DFT results

Cl-covered Cu(111) (9.1 Cl nm⁻², added to the bare surface), one impact of a neutral 35 eV Ar atom, normal incidence, impact parameter 0.84 Å to Cl (1.6 Å above the top) and 0.17 Å to Cu (0.4 Å below the top), slab at 0 K
functional: r2SCAN molecular dynamics
remark: the adsorbed layer starts crowded, so much of this may come from its strain's release; collision chains can meet their periodic images in this cell; one trajectory, not a mean
residual kinetic energy of the retained atoms when the run ends at 235 fs: 11.21 eV
change in potential energy ΔU at the end of the trajectory, t = 235 fs: 10.82 eV
energy dissipated by the damping representing the surrounding solid by the end of the 235 fs run: 8.95 eV

bare Pt(111), one impact of a neutral 4 eV Xe atom, incident at 45° from the normal, on a line that passes 0.89 Å from Pt at the top and 1.11 Å from Pt at the top, slab at 0 K
functional: r2SCAN molecular dynamics
remark: one trajectory, not a mean
residual kinetic energy of the retained atoms when the run ends at 430 fs: 0.67 eV
change in potential energy ΔU at the end of the trajectory, t = 430 fs: 0.77 eV
energy dissipated by the damping representing the surrounding solid by the end of the 430 fs run: 0.35 eV